DFT results

| formula | symmetry | case | functional | remark | result |
|---|---|---|---|---|---|
| 2H-SiGe | - | uniaxial [0001] strain of -3.6% | GGA-PBE | - | minimum optical phonon frequency ω_min at the Γ point (imaginary modes negative) 54.77 cm-1 |
| PbCdSSe | Cm, #8 | - | PET-OMat-S (machine-learned potential) | - | minimum optical phonon frequency ω_min at the Γ point (imaginary modes negative) 17.78 cm-1 |
| Al3PAs2 | P3m1 | - | PET-OMAD-S (machine-learned potential) | - | minimum optical phonon frequency ω_min at the Γ point (imaginary modes negative) 59.95 cm-1 |
| TiZrPbSrO6 | I-4, #82 | - | SevenNet-l3i5 (machine-learned potential) | - | minimum optical phonon frequency ω_min at the Γ point (imaginary modes negative) -55.47 cm-1 |
| AlInPSb | P-4m2, #115 | uniaxial [100] strain of -3% | GGA-PBEsol | - | minimum optical phonon frequency ω_min at the Γ point (imaginary modes negative) 41.80 cm-1 |
| ZnCdSSe | P3m1, #156 | uniaxial [0001] strain of +3.6% | Stillinger-Weber (force field) | - | minimum optical phonon frequency ω_min at the Γ point (imaginary modes negative) 92.45 cm-1 |
| cubic CaTiO3 | Pm-3m | - | GGA-PBEsol | - | minimum optical phonon frequency ω_min at the Γ point (imaginary modes negative) -141.4 cm-1 |
| tausonite (TiSrO3) | - | uniaxial [001] strain of +2% | r²SCAN+D3(BJ) | - | minimum optical phonon frequency ω_min at the Γ point (imaginary modes negative) -179.5 cm-1 |
| SnGeSe2 | R-3m, #166 | uniaxial [11-20] strain of +1.2% | GGA-PBEsol | - | minimum optical phonon frequency ω_min at the Γ point (imaginary modes negative) -55.58 cm-1 |
| ZrHfS4 | I-4m2, #119 | - | rev-vdW-DF2 | - | minimum optical phonon frequency ω_min at the Γ point (imaginary modes negative) 44.41 cm-1 |
| ZnMg3S4 | Pm-3m, #221 | - | PET-OMat-S (machine-learned potential) | - | minimum optical phonon frequency ω_min at the Γ point (imaginary modes negative) 22.34 cm-1 |
| CdHgSe2 | P-4m2 | -3% biaxial strain in the (001) plane | Stillinger-Weber (force field) | - | minimum optical phonon frequency ω_min at the Γ point (imaginary modes negative) 82.45 cm-1 |
| TiCu | P-6m2 | -2.4% biaxial strain in the (0001) plane | EAM (force field) | doubtful: it relaxed to a cell whose proportions differ from the given one's by over 8% | minimum optical phonon frequency ω_min at the Γ point (imaginary modes negative) 106.0 cm-1 |
| Co2MgO3 | Cmc21, #36 | - | CHGNet 0.3.0 (machine-learned potential) | - | minimum optical phonon frequency ω_min at the Γ point (imaginary modes negative) 67.07 cm-1 |
| MgH2O2 | - | sheet | PET-OMat-S (machine-learned potential) | - | minimum optical phonon frequency ω_min at the Γ point (imaginary modes negative) 262.6 cm-1 |
| Al2NP | P3m1, #156 | at a pressure of 15 GPa | r²SCAN | - | minimum optical phonon frequency ω_min at the Γ point (imaginary modes negative) 62.50 cm-1 |
| ScB2N3 | R-3c, #167 | cell parameters taken from AlB2N3 | rev-vdW-DF2 | - | minimum optical phonon frequency ω_min at the Γ point (imaginary modes negative) -261.8 cm-1 |
| InLiSi2O6 | Pmm2, #25 | - | MACE-MPA-0 (machine-learned potential) | - | minimum optical phonon frequency ω_min at the Γ point (imaginary modes negative) 133.4 cm-1 |
| BAlSb2 | R3m | - | PET-MAD-S 1.6 (machine-learned potential) | - | minimum optical phonon frequency ω_min at the Γ point (imaginary modes negative) 65.89 cm-1 |
| GeBiSbTe4 | I-4m2, #119 | - | GGA-PBEsol | - | minimum optical phonon frequency ω_min at the Γ point (imaginary modes negative) -74.40 cm-1 |
| HgZnTe2 | P3m1 | - | Stillinger-Weber (force field) | - | minimum optical phonon frequency ω_min at the Γ point (imaginary modes negative) 45.26 cm-1 |
| corundum-type In2O3 | R-3c | - | PET-OMAD-S (machine-learned potential) | - | minimum optical phonon frequency ω_min at the Γ point (imaginary modes negative) 121.1 cm-1 |
| InScYN3 | P3m1, #156 | - | GGA-PBE | - | minimum optical phonon frequency ω_min at the Γ point (imaginary modes negative) 99.04 cm-1; direction-averaged optical dielectric constant 9.354; mean long-wavelength refractive index 3.058; Δn (ne − no) -0.058 |
| stannite Cu2HgGeS4 | I-42m | - | SevenNet-0+D3(BJ) (machine-learned potential) | - | minimum optical phonon frequency ω_min at the Γ point (imaginary modes negative) 40.64 cm-1 |
| CdZnSeTe | P3m1 | -1.5% uniaxial strain along [1-100] | GGA-PBE | - | minimum optical phonon frequency ω_min at the Γ point (imaginary modes negative) 37.61 cm-1 |
| GaCsF4 | I-4m2, #119 | - | LDA | - | minimum optical phonon frequency ω_min at the Γ point (imaginary modes negative) -45.14 cm-1 |
| Nb4GeC3 | P-43m | - | r²SCAN | - | minimum optical phonon frequency ω_min at the Γ point (imaginary modes negative) 119.0 cm-1 |
| Li2ClBr | P3m1 | -1% biaxial strain in the (0001) plane | r²SCAN | - | minimum optical phonon frequency ω_min at the Γ point (imaginary modes negative) 58.07 cm-1; direction-averaged optical dielectric constant 2.546 |
| SnGe | P63/mmc, #194 | - | vdW-DF-C09 | - | minimum optical phonon frequency ω_min at the Γ point (imaginary modes negative) 69.48 cm-1 |
| CuCdSe2 | R3m | - | PET-OMat-S (machine-learned potential) | - | minimum optical phonon frequency ω_min at the Γ point (imaginary modes negative) 41.06 cm-1 |
| ThTi2O6 | C2/m | +1% uniaxial strain along [001] | GGA-PBEsol | - | minimum optical phonon frequency ω_min at the Γ point (imaginary modes negative) 112.7 cm-1 |
| Ca6BiSbN2 | Fm-3m | - | PET-OMat-S (machine-learned potential) | - | minimum optical phonon frequency ω_min at the Γ point (imaginary modes negative) 77.34 cm-1 |